arsenic triselenide (No. 12), H replacing Se, 4i site, CN = 3 (As), d_avg = 2.64 Å, each μ equal to that of the pure element; rev-vdW-DF2 with HSE06 band edges (remark: not checked against measurements); formation energy with Fermi level in mid gap: 0.93 eV; most stable charge with Fermi level in mid gap: 1 e
gas-phase dissociation SnF4(thf) → SnF3(thf) + F, thf: tetrahydrofuran; PBE0-D3(BJ)//ωB97X-D3(BJ) (remark: not checked against measurements); bond dissociation energy at 0 K: 4.63 eV
a-GaZnO (Ga:Zn = 1:5), Ga atom (bonded to 4 O; 2.92 Å from the defect) at interstitial H (charge -1; as H on metal; nearest metals Zn at 1.6 Å, Zn at 1.8 Å, Zn at 2.6 Å, Ga at 2.9 Å and Zn at 3.2 Å); DFT-r2SCAN (remark: such values missed their lab check; a learned potential made the glass; usually not the lowest form at this charge); quadrupole coupling C_Q of ⁷¹Ga: -17.2 MHz; field-gradient asymmetry η: 0.87
LuRhSn (No. 189), r²SCAN geometry; r2SCAN + Boltzmann transport with a constant mean free path (remark: this method missed its lab check); ordinary weak-field Hall coefficient at 295 K (negative if electron-like) (field along a): 1.10 ×10⁻¹⁰ m³/C; ordinary weak-field Hall coefficient at 295 K (negative if electron-like) (field along c): 7.03 ×10⁻¹⁰ m³/C; ordinary weak-field Hall coefficient at 295 K (negative if electron-like) (averaged over directions): 3.08 ×10⁻¹⁰ m³/C
trinickel silicide (No. 221), neutral vacancy on the Si sublattice, μ_Si taken from the elemental phase; DFT-r2SCAN (remark: not checked against measurements); defect formation energy: 3.71 eV
CH3COOH adsorbed on bare Co(0001), molecular adsorbate, areal density 1.19 nm⁻²; r2SCAN+rVV10 (remark: this method missed its lab check); adsorption energy (negative if bound): -0.88 eV
vapor-phase TiF4(AsH3) splitting into neutral TiF4 and AsH3 fragments; B2GP-PLYP-D3(BJ)//ωB97X-D3(BJ) (remark: not checked against measurements); bond dissociation energy at 0 K: 0.20 eV
wurtzite AlN (P63mc), Sn on Al's site, charge -1; r2SCAN + T-matrix (remark: not checked against measurements; the defect's scattering is probably a little low; a weak resonance can come from the cell's size); resonant phonon-scattering frequency: 2.4 THz
H-transfer step from adsorbed CHNH to the Cu(111) surface, CHNH* → CNH* + H*; optB88-vdW//rev-vdW-DF2 (remark: the same calculation in rev-vdW-DF2 missed its lab check); activation barrier from the adsorbed reactant: 1.01 eV
surface-hydroxylated (111)-oriented MgO with 13.1 OH/nm² in bridging positions, modified by adsorption of 8.7 HF/nm², 0.92 nm² surface cell; r2SCAN+rVV10 (remark: a rebuilt layer, which a real surface needn't reach; from a provisional projection); mean F-Mg ICOHP (added F bonded to 3 Mg): -1.26 eV; mean F-Mg bond order ICOBI (added F bonded to 3 Mg): 0.10
[Ni(CN)(H2O)5]+ (solvent: water), octahedral, triplet, ligand bound by 1 C; ligand, in any protonation state: cyanide; ωB97M-V/SMD//B3LYP-D4 with no outer waters; Wiberg bond order from Ni to the ligand's C: 0.40; lowest Wiberg bond order from Ni to water: 0.14; highest Wiberg bond order from Ni to water: 0.15
the Al adatom on Al-terminated D513 Cu2Al3(0001), top atoms shifted to the lowest form found in the cut's own cell; PBEsol + transition-state theory with r2SCAN vibrations (remark: the same calculation in r2SCAN missed its lab check on pure metals' adatoms; this form of the face wouldn't be stable in equilibrium); log10 of the defect's own diffusion coefficient in cm²/s at 300 °C: -8.0
θ-copper dialuminide (No. 140), Cu antisite on the Al site; DFT-r2SCAN (remark: not checked against measurements); lowest principal value of the elastic dipole (positive if it expands the crystal): -5.5 eV; middle principal value of the elastic dipole (positive if it expands the crystal): -3.0 eV; highest principal value of the elastic dipole (positive if it expands the crystal): -0.6 eV
indium phosphide, Ge replacing In, μi = μi(pure element) for every species; rev-vdW-DF2 with HSE06 band edges (remark: not checked against measurements); formation energy with Fermi level in mid gap: 0.47 eV; most stable charge with Fermi level in mid gap: 1 e
Al(N(CH3)2)3(ad) + RhF6(ad) → Al(N(CH3)2)3F(ad) + RhF5(ad) on RhAl(110) (Al/Rh-terminated); rev-vdW-DF2 (remark: this method puts whole depositions too far uphill); reaction energy (each species adsorbed separately): -3.72 eV
Si at the fcc Ir Σ5 (210)[001] symmetric tilt GB, lowest-energy site, one solute atom per 0.83 nm²; DFT-r2SCAN; shortest Si-Ir distance from the solute: 2.33 Å; Bader charge of the Si solute: 1.39 e; Voronoi volume of the Si solute: 14.3 Å³
outward diffusion of B at the Si-terminated C54-TiSi2(111) surface, axes a < b < c, 1.5 B atoms/nm², from its most stable site 2.15 to 4.3 Å deep to that up to 2.15 Å deep; r2SCAN+rVV10 on rescaled rev-vdW-DF2 geometries (remark: not checked against measurements; the clean surface is partly reconstructed); overall barrier (without zero-point energy): 1.14 eV
amorphous 1:2:1 indium-gallium-zinc oxide, Ga atom (neighbours O at 1.82, 1.83 and 1.87 Å; nearest metal Ga at 2.95 Å; 1.88 Å from the defect) at an O vacancy (charge +1; the missing O was bonded to 3 Ga; nearest metals Ga at 1.7 Å, Ga at 1.9 Å, Ga at 2.6 Å, Ga at 3.4 Å and Zn at 3.4 Å); DFT-r2SCAN (remark: a learned potential made the glass; this form is never the stable one in HSE06); net s spin on the atom (in its PAW sphere): 0.052 electrons; net p spin on the atom (in its PAW sphere): 0.076 electrons; net d spin on the atom (in its PAW sphere): 0.010 electrons
breakdown of Al(CH3)3Cl already adsorbed on molybdenum (111) into Al(CH3)2Cl* and CH3*; r2SCAN+rVV10//rev-vdW-DF2 (remark: this method puts whole depositions too far uphill); reaction energy (each species adsorbed separately): -1.73 eV
Si-Si scission by H3PO4(aq) (Si model cluster: Si(SiH3)F2-SiH3), 3 additional explicit water molecules, 1 M etchant, associative mechanism; ωB97M-V/SMD//B3LYP-D4 (remark: this method missed its lab check); gas-phase electronic part of the Gibbs energy barrier at 25 °C: -10.1 kJ/mol; continuum solvation part of the Gibbs energy barrier at 25 °C: 46.7 kJ/mol; zero-point part of the Gibbs energy barrier at 25 °C: 1.5 kJ/mol; thermal enthalpy part of the Gibbs energy barrier at 25 °C: -3.1 kJ/mol; entropic (-TΔS) part of the Gibbs energy barrier at 25 °C: 61.8 kJ/mol
(101)-oriented α-cristobalite SiO2 with a single-silanol surface concentration of 4.9 × 10¹⁴ cm⁻², surface O atom (bonded to 2 Si; 1.9 Å below the surface's top heavy atom; one of 12 alike); r2SCAN on r2SCAN+rVV10 geometries; Bader charge of O (ground state): -1.62 e; Bader charge of O (with the core hole, counting its charge): -0.90 e; range of the initial-state O 1s shifts over the like atoms (highest less lowest): 0.10 eV
Cl-transfer step from adsorbed SiHCl3 to the Ru(0001) surface, SiHCl3* → SiHCl2* + Cl*; rev-vdW-DF2 (remark: this method missed its lab check; it probably has a faster way to split; the saddle is mainly another motion than the bond's breaking; further bonds break past the saddle); activation barrier from the adsorbed reactant: 0.18 eV; energy of the transition state relative to the gas-phase reactant: -0.38 eV
reaction SiHClBrI(g) + e⁻ → SiHBrI⁺(g) + Cl(g) + 2e⁻; ωB97M-V//ωB97X-D3(BJ) (remark: not checked against measurements); thermochemical threshold energy at 0 K: 12.04 eV
missing O atom near the interface of amorphous Al2O3 with amorphous InGaZnO4, 1.2 Å into the amorphous Al2O3 from interface 1, total charge +1, reaction: H in the O vacancy → the vacancy + H on a nearby anion; DFT-r2SCAN (remark: one path at one site in one model; the products have a lower arrangement; not checked against measurements); reverse barrier: 0.81 eV